Q: What does r2SCAN give for CuAg6 (R-3m) (at 10 GPa)?
A: The atomic volume is 15 Å³/atom.

Q: What does PBEsol give for ScU<sub>3</sub>Cu<sub>8</sub>Si<sub>8</sub> (I4mm) (+4.5% biaxial strain in the (001) plane, other dimensions held)?
A: The magnetic moment per atom is 0.3 μB/atom.

Q: What does r2SCAN+D3(BJ) give for C<sub>8</sub>H<sub>8</sub>O<sub>2</sub>Se<sub>2</sub> (P-1)?
A: The atomic volume is 11 Å³/atom.

Task: estimate the r2SCAN result for Ca<sub>4</sub>H<sub>6</sub>BrCl (C2/m) (+3% uniaxial strain along [010]).
Answer: hole effective mass (harmonic mean over directions) 0.276 m0, strain energy E<sub>s</sub> 2.569 meV per atom and uniaxial stress σ (positive in tension) 1.987 GPa

Task: estimate the PET-OMat-S (machine-learned potential) result for LaRuFeSi<sub>2</sub> (I-4m2).
Answer: compression modulus 113 GPa

Q: What does LDA give for CoNiSi<sub>2</sub> (Pmc2<sub>1</sub>)?
A: The theoretical electronic band gap is 0.0 eV.

Task: estimate the r2SCAN+rVV10 result for ordered HfTe<sub>1.25</sub>S<sub>0.75</sub> (Cm) (remark: doubtful: it includes the strain energy of another functional's geometry).
Answer: formation energy per atom -1.3 eV/atom

Q: What does HISS give for NbTe<sub>2</sub> (P-6m2) (-1% uniaxial strain along [1-100])?
A: The density of electronic states g(E) within roughly 0.4 eV on either side of the Fermi level is 0.642 states/eV per atom.

Task: estimate the optB88-vdW result for AuInO2 (P63/mmc).
Answer: theoretical electronic band gap 0.0 eV

Q: What does PET-MAD-S 1.6 (machine-learned potential) give for MgCu2WN4 (I-42m) (remark: without LO-TO splitting)?
A: The highest optical phonon frequency at Γ is 804 1/cm.

Q: What does r2SCAN give for Ca2HfBiO6 (R3) (+2% uniaxial strain along [1-100])?
A: The lattice constant a is 5.820 angstrom, the c-axis lattice parameter is 14.59 angstrom, the D<sub>calc</sub> is 6.650 g/cm³, the mean nearest-neighbor separation is 2.144 angstrom, the minimum first-shell distance around Ca is 2.320 angstrom and the maximum first-shell bond length around calcium is 2.492 angstrom.

Q: What does v2-sregTM give for Co4PtPd2Ni3 (P4mm) (at 10 GPa)?
A: The density of electronic states g(E) within roughly 0.2 eV on either side of the Fermi level is 0.974 states/eV per atom, the spin polarisation near the Fermi level is -64.02 % and the highest spin magnetic moment among all atomic sites is 1.859 μB.

Task: estimate the MACE-MPA-0 (machine-learned potential) result for ordered AlP<sub>0.625</sub>As<sub>0.375</sub> (Amm2) (Amm2 order with 38% unlike pairs).
Answer: formation energy per atom -0.6 eV/atom

Q: What does PBEsol give for ordered Sc<sub>0.5</sub>Ga<sub>0.5</sub>N (R-3m)?
A: The theoretical electronic band gap is 1.3 eV.

Q: What does HSE06 give for RbCoC<sub>4</sub>O<sub>4</sub> (I-4) (on the lattice of CsCoC4O4)?
A: The theoretical minimum direct band gap is 5.069 eV.

Task: estimate the r2SCAN result for Co<sub>7</sub>In (Fm-3m).
Answer: spin polarisation near the Fermi level -63.94 %, G<sub>VRH</sub> 56.60 GPa, VRH Young's modulus 153.1 GPa, C<sub>11</sub> 198.8 GPa, C<sub>12</sub> 160.6 GPa and C<sub>44</sub> 112.6 GPa